Simulation summary

formula  space group  case  method  remark  result
antifluorite Mg2C  -  temperature: 300  HSE06  -  κph at 300 K along the most thermally conductive direction, from the BTE at the HSE06 level 31.49 W/m·K; average lattice thermal conductivity without isotope scattering at 300 K from the Boltzmann transport equation using HSE06 33.43 W/m·K; four-phonon scattering fraction for heat-carrying phonons at 300 K (BTE, HSE06) 8.2 %; phonon mean free path at which the normalized cumulative κL reaches 0.5 (BTE with HSE06, T = 300 K) 22.8 nm; lattice contribution to the a-axis thermal conductivity at 300 K (HSE06 + BTE) 31.49 W/m·K; HSE06 phonon thermal conductivity in the b direction at 300 K from Boltzmann transport theory 31.49 W/m·K
SmInS3  Pnma, orthorhombic  -  r²SCAN  4f moments left out  net magnetization 0.00 μB/atom
TlCuHfS3  Cmcm  -  r²SCAN  -  volume per atom 21.4 Å³ per atom
melilite-type Ba2ZnGe2OS6  -  -  a photodiode's simulation (drift-diffusion, with HSE06's gap and AMSET on r2SCAN's bands)  -  photodiode 3 dB bandwidth 0.59 GHz; bandwidth-efficiency product 0.51 GHz; saturation photocurrent per unit area 139.3 A/cm²; photodiode quantum efficiency (QE) at 355 nm 86 %
Rh2As  Fm-3m, cubic  -  r²SCAN  -  calculated band gap 0.00 eV
Cd3BeS4  Pmn2_1, orthorhombic  -  HSE06  -  calculated band gap 2.75 eV
AgZnGaTe3  C222_1, orthorhombic  temperature: 300, mass of: Te, mass: 32.1  Boltzmann equation in the hybrid HSE06, with Te's mass set to 32.1  -  average lattice thermal conductivity at 300 K from the Boltzmann transport equation (HSE06, mass of one element changed) 3.70 W/m·K; κL along the highest-κL direction with one element's mass modified (BTE, HSE06, 300 K) 3.99 W/m·K; smallest eigenvalue of κ_lat (HSE06, phonon BTE, T = 300 K, one element's mass altered) 3.44 W/m·K; ratio of maximum to minimum directional lattice thermal conductivity at 300 K from the Boltzmann transport equation with HSE06 and a modified atomic mass for one element 1.16; average isotopically pure lattice thermal conductivity at 300 K (BTE, HSE06, atomic mass of one element changed) 3.74 W/m·K; phonon ⟨Γ/ω⟩ at 300 K (HSE06, BTE, modified mass for one element) 1.31 %
ZnIn  Cmcm, orthorhombic  -  r²SCAN  -  formation energy 0.04 eV/atom
Sc2O2S  P6_3/mmc, hexagonal  (10-10) face  r2SCAN+rVV10  -  VBM depth below vacuum 6.01 eV
InSeCl  Pmmn, orthorhombic  carriers: electrons, per-atom: 0.05  r²SCAN  -  superconducting critical temperature Tc with 0.05 added electrons per atom in r2SCAN 7.5 K; superconducting critical temperature Tc at an electron doping of 0.05 per atom (anisotropic theory, r2SCAN) 7.8 K; electron-phonon coupling strength calculated with r2SCAN for 0.05 added electrons per atom 1.04; Allen-Dynes logarithmic average frequency ωln for n-type doping of 0.05 carriers per atom, calculated with r2SCAN 8.3 meV
KCu4As2  R-3m, rhombohedral  -  Meep, on r2SCAN+rVV10  -  wire-grid polarizer extinction ratio at 248 nm 27.2 dB; 248 nm transmittance as a wire-grid polarizer 44 %
Ta5W  C2/m, monoclinic  -  r²SCAN  -  shear modulus 71 GPa; Young's modulus E 193 GPa